Computed values

| Compound | System | Theory | Remark | Energy separation from the monolayer WS2 VBM up to the (+2/+1) transition level [eV] |
|---|---|---|---|---|
| O vacancy near the interface of amorphous HfO2 on single-layer WS2 | interface 2, depth 3.0 Å into a-HfO2, 4 hafnium neighbors | TASK | one site in one model; one charge is only metastable; a nearby site is lower; a lower state of another sort isn't counted; a lower structure may be missing; the same calculation in HSE06 missed its lab check | 2.32 |